{"compound": "(0001) surface of β-Si3N4 with NH2 and NH coverages of 6.0 and 6.0 nm⁻²", "system": "N atom (in H6HfN3; bonded to 2 H and Hf; accepting an H bond from N; one of 3 alike) of the adsorbed product of the step N-HfCl(NH2)2* + NH3 → N-Hf(NH2)3* + HCl (earlier: HfCl4 binds at N-H and loses Cl as HCl, then NH3 replaces the grafted group's Cl with NH2, releasing HCl (twice)), θ = 0.67 nm⁻²", "method": "r2SCAN ΔSCF on r2SCAN+rVV10 geometries", "remark": "its lab check passed, but had no case like this; the product may have lower forms", "N 1s BE (vs. E_vac of the adsorbate-free surface, one-point calibration to experiment) [eV]": 401.16, "ΔEB(N 1s) relative to the substrate line [eV]": 0.74, "N 1s XPS shift due to initial-state effects, measured from the substrate's own peak [eV]": -0.04, "ΔBE_final(N 1s) vs. substrate peak [eV]": 0.78}